Relaxed structures from a DFT study of these cases:
- an N dangling bond (backed by two Si and one Ga) with Se in place of the N near the interface of Si3N4 on the polar faces of GaN
- an N dangling bond (backed by two Si and one Ga) near the interface of Si3N4 on the polar faces of GaN

They can include metastable forms and reference structures, such as a clean host or a free molecule. Learned potentials proposed many of the starting structures, and made any amorphous part.

A periodic cell (Ga75H20N145SeSi50), relaxed in HSE06:
291
Lattice="11.4786 0 0 -0.4415 11.4701 0 -0.2932 -0.2245 23.9293" pbc="T T T"
H 7.243 10.304 0.023
N 10.162 1.231 0.445
N 0.029 6.63 0.54
N 9.183 4.404 0.684
N 6.995 1.968 0.811
N 3.838 2.717 0.836
N 0.761 3.567 0.834
N 6.132 4.982 0.76
N 2.168 8.86 0.83
N 10.541 9.637 0.785
N 4.304 11.091 0.78
N 1.687 0.434 0.854
N 3.057 5.78 0.878
N 8.307 7.359 0.927
N 5.267 8.081 0.894
N 7.419 10.405 1.009
Ga 8.74 2.501 1.252
Ga 10.136 7.842 1.349
Ga 9.233 10.972 1.315
Ga 6.531 0.274 1.447
Ga 0.405 1.682 1.359
Ga 5.692 3.175 1.406
Ga 10.951 4.877 1.412
Ga 4.754 6.264 1.412
Ga 1.782 7.033 1.362
Ga 0.843 10.184 1.389
Ga 3.376 0.905 1.452
Ga 2.582 4.087 1.462
Ga 7.846 5.564 1.453
Ga 3.918 9.339 1.489
Ga 7.001 8.617 1.557
N 0.359 1.747 3.333
N 8.802 2.509 3.266
N 10.971 4.838 3.331
N 1.693 7.096 3.346
N 10.111 7.851 3.308
N 9.225 10.941 3.293
N 6.538 0.2 3.398
N 3.479 0.954 3.401
N 5.657 3.267 3.365
N 2.572 4.006 3.403
N 7.879 5.554 3.374
N 4.819 6.322 3.381
N 3.912 9.368 3.406
N 0.818 10.127 3.36
N 7.007 8.617 3.459
Ga 1.686 0.456 3.979
Ga 10.096 1.24 3.985
Ga 7.017 2.002 3.95
Ga 3.905 2.74 4.022
Ga 0.805 3.515 3.991
Ga 9.216 4.273 3.974
Ga 6.106 5.036 4.016
Ga 3.026 5.813 3.972
Ga -0.048 6.606 4.012
Ga 8.356 7.34 4.01
Ga 2.126 8.866 4.017
Ga 10.535 9.65 3.972
Ga 7.462 10.431 4
Ga 4.347 11.162 4.047
Ga 5.233 8.09 4.051
N 10.102 1.228 5.946
N 7.015 1.995 5.922
N 0.813 3.518 5.945
N 9.224 4.282 5.923
N 3.025 5.815 5.937
N 8.351 7.352 5.949
N 10.536 9.652 5.93
N 7.464 10.419 5.949
N 1.694 0.463 5.951
N 3.908 2.752 5.972
N 6.122 5.043 5.958
N -0.06 6.588 5.958
N 5.234 8.107 5.983
N 2.137 8.881 5.964
N 4.349 11.166 5.987
Ga 6.567 0.212 6.58
Ga 3.453 0.971 6.608
Ga 0.388 1.739 6.613
Ga 8.775 2.5 6.57
Ga 5.681 3.251 6.582
Ga 2.58 4.034 6.586
Ga 10.986 4.795 6.587
Ga 7.896 5.561 6.551
Ga 4.785 6.313 6.584
Ga 1.717 7.093 6.589
Ga 10.111 7.883 6.596
Ga 7.012 8.631 6.568
Ga 3.9 9.38 6.605
Ga 0.816 10.157 6.612
Ga 9.225 10.917 6.601
N 6.56 0.194 8.535
N 8.779 2.504 8.518
N 5.679 3.249 8.539
N 2.58 4.034 8.542
N 11 4.799 8.54
N 7.899 5.577 8.486
N 4.787 6.313 8.529
N 1.722 7.099 8.532
N 10.119 7.91 8.545
N 7.008 8.634 8.511
N 3.899 9.373 8.543
N 3.456 0.974 8.56
N 0.402 1.738 8.583
N 0.827 10.154 8.58
N 9.229 10.914 8.559
Ga 7.018 1.972 9.148
Ga 9.214 4.304 9.124
Ga 6.138 5.052 9.113
Ga -0.047 6.607 9.14
Ga 8.346 7.365 9.116
Ga 5.243 8.105 9.13
Ga 10.102 1.232 9.183
Ga 3.892 2.76 9.186
Ga 0.841 3.523 9.235
Ga 3.018 5.812 9.189
Ga 2.144 8.87 9.218
Ga 7.458 10.406 9.176
Ga 4.334 11.156 9.166
Ga 1.717 0.448 9.266
Ga 10.559 9.683 9.276
N 8.357 7.389 11.034
N 10.086 1.24 11.12
N 7.024 1.949 11.105
N 3.892 2.775 11.144
N 9.204 4.338 11.052
N 6.148 5.047 11.054
N 3.011 5.817 11.136
N -0.052 6.637 11.062
N 5.259 8.086 11.069
N 7.453 10.404 11.14
N 4.303 11.117 11.101
N 1.732 0.431 11.237
N 0.84 3.537 11.232
N 2.162 8.845 11.179
N 10.574 9.738 11.306
Ga 5.696 3.252 11.595
Ga 6.499 0.159 11.72
Ga 8.795 2.554 11.697
Ga 10.968 4.869 11.659
Ga 7.883 5.632 11.7
Ga 4.8 6.297 11.674
Ga 10.103 7.9 11.738
Ga 7.017 8.605 11.697
Ga 3.944 9.316 11.748
Ga 3.5 0.976 11.848
Ga 0.371 1.714 11.835
Ga 1.681 7.065 11.819
Ga 2.612 4.072 11.922
Ga 9.157 10.995 11.853
Ga 0.941 10.117 11.999
H 3.711 1.058 13.423
H 0.267 1.5 13.38
N 9.055 2.886 13.551
N 10.795 5.191 13.594
N 8.093 5.766 13.615
N 4.928 6.268 13.579
N 9.997 7.814 13.638
N 7.011 8.324 13.605
N 5.739 11.324 13.561
N 1.396 7.148 13.743
N 2.864 4.381 13.824
N 4.054 8.777 13.759
N 9.115 -0.089 13.903
Se 5.975 3.3 13.987
H -0.019 4.526 14.012
N 1.556 9.823 13.963
Si 9.145 4.533 14.07
H 4.216 9.726 14.121
Si 8.405 7.401 14.154
Si 5.488 7.729 14.2
Si -0.221 6.828 14.271
Si 4.392 4.915 14.401
H 0.437 2.638 14.471
Si 2.381 8.356 14.483
H 9.428 10.909 14.452
Si 7.068 11.019 14.611
Si 5.706 1.104 14.678
Si 8.896 1.632 14.699
N 0.536 3.374 15.171
N 7.368 1.184 15.314
Si 2.146 3.902 15.299
Si 0.907 10.59 15.273
N 1.541 0.791 15.536
N 9.185 4.296 15.737
N 10.691 10.636 15.704
N 3.361 2.742 15.842
N 4.673 0.388 15.942
N 10.116 1.8 15.931
N 5.688 7.625 15.913
N 8.462 7.815 15.87
N -0.408 6.773 16.022
N 6.615 10.105 15.965
N 4.58 4.932 16.122
Si 10.591 3.434 16.175
N 2.807 8.025 16.17
Si -0.075 0.792 16.313
Si 3.043 1.175 16.291
H 9.016 5.084 16.343
N 1.887 5.23 16.444
Si 7.04 8.529 16.48
Si 9.8 7.568 16.911
Si 4.37 7.894 16.91
N 1.302 10.007 16.91
H 6.401 2.061 17.05
Si 4.513 3.383 16.959
Si 5.295 10.803 16.955
Si 0.436 5.73 17.174
Si 3.354 5.408 17.271
Si -0.348 10.18 17.319
N 11.025 4.195 17.62
Si 2.519 9.137 17.616
N 4.258 9.531 17.556
N 5.668 2.37 17.689
N 2.611 1.339 17.935
H 6.799 6.047 17.861
N 10.302 8.901 17.948
N -0.125 0.295 18.031
N 9.392 6.424 18.108
N 4.009 6.71 18.144
N 6.837 0.105 18.186
N 3.483 3.993 18.217
N 7.088 8.737 18.187
H 2.063 0.594 18.336
N 0.584 6.73 18.602
H 8.746 2.112 18.657
Si 7.923 5.984 18.813
Si 2.673 2.711 18.947
Si 7.367 10.347 18.892
Si 5.882 1.28 19.14
N 9.639 2.187 19.133
Si 10.042 3.871 19.061
N 8.344 4.415 19.343
N 2.1 8.831 19.347
Si 10.366 0.67 19.433
Si 10.554 6.499 19.397
N 8.975 10.66 19.507
Si 10.104 9.285 19.647
Si 6.5 8.11 19.751
Si 4.264 6.276 19.852
Si 1.59 7.252 19.945
N 4.971 -0.075 19.952
N 1.298 3.016 19.97
N 3.816 2.278 20.125
N 10.918 4.957 20.085
N 5.416 4.9 20.184
N 2.55 5.846 20.282
N 7.493 6.84 20.272
N 9.886 7.766 20.332
N 4.894 7.915 20.302
N 6.635 9.746 20.329
N 6.387 2.476 20.352
Si 7.102 4.037 20.442
N 2.135 0.309 20.51
Si 1.116 4.643 20.617
N -0.031 9.878 20.601
Si 1.713 10.053 20.583
Si 3.769 0.718 20.806
Si 4.888 3.358 20.758
Si 4.78 9.737 20.808
N 10.989 0.925 21.148
Si 1.128 1.59 21.058
H -0.389 10.691 21.115
Si 8.686 7.363 21.484
H 0.144 8.214 21.507
N 0.687 7.353 21.555
N 3.138 9.886 21.674
Si 7.259 10.088 21.924
N 8.368 0.272 22.159
N 7.359 4.289 22.176
N 0.767 4.821 22.325
N 8.19 8.734 22.332
N 4.514 3.626 22.415
N 9.54 6.017 22.368
N 5.528 10.147 22.407
H 7.566 0.816 22.493
N 4.071 0.933 22.478
Si 9.805 1.25 22.51
N 1.673 2.296 22.539
N 10.118 3.024 22.526
H 5.487 6.111 22.562
Si -0.173 6.226 22.648
Si 8.966 4.386 22.839
Si 5.783 4.714 22.939
Si 3.424 2.401 23.046
Si 0.375 3.344 23.044
Si 4.051 10.826 22.961
H 1.93 8.637 23.74
H 10.179 9.396 23.696
H 7.962 7.296 23.848
H 5.014 7.91 23.806
